{"formula": "diamond cubic silicon", "case": "nearest-neighbor Ge_Si–Co_i pair, charge +1, spin 1, about C2v symmetry, nucleus: Si with 3 Si at 2.35 Å and 1 Ge at 2.39 Å, 4.58 Å from the atom with the most spin, mean of 2 alike", "xc": "DD-PBE0 on HSE06 geometries", "remark": "the isotropic part lacks core polarization", "Fermi-contact hyperfine coupling a for silicon-29 [MHz]": -3.54, "silicon-29 dipolar hyperfine coupling constant (A∥ − A_iso)/2 [MHz]": -0.80}
{"formula": "beta-silicon nitride", "case": "nearest-neighbor V_N–H_i pair, charge -3, spin 1/2, on the N site with 3 Si at a mean 1.74 Å, about Cs symmetry, nucleus: Si with 3 N at 1.83 Å and 1 Si at 2.38 Å, 2.38 Å from the atom with the most spin, mean of 2 alike", "xc": "DD-PBE0 on HSE06 geometries", "remark": "the isotropic part lacks core polarization", "Fermi-contact hyperfine coupling a for silicon-29 [MHz]": -73.7, "silicon-29 dipolar hyperfine coupling constant (A∥ − A_iso)/2 [MHz]": -19.7}
{"formula": "4H-SiC", "sg": "P63mc", "case": "interstitial N next to interstitial N, 4H polytype, charge +1, spin 1/2, about C1 symmetry, nucleus: Si with 4 C at 1.85 to 1.90 Å, 2.78 Å from the atom with the most spin", "xc": "HSE06", "remark": "this charge is never the stable one; the isotropic part lacks core polarization", "Fermi-contact hyperfine coupling a for silicon-29 [MHz]": -106, "silicon-29 dipolar hyperfine coupling constant (A∥ − A_iso)/2 [MHz]": -14.8}
{"formula": "α-quartz SiO2", "sg": "P3221", "case": "As on Si's site next to interstitial O, charge 0, spin 1/2, about C1 symmetry, nucleus: Si with 4 O at 1.61 Å, 3.25 Å from the atom with the most spin", "xc": "DD-PBE0 on HSE06 geometries", "remark": "the isotropic part lacks core polarization", "Fermi-contact hyperfine coupling a for silicon-29 [MHz]": 0.16, "silicon-29 dipolar hyperfine coupling constant (A∥ − A_iso)/2 [MHz]": -0.42}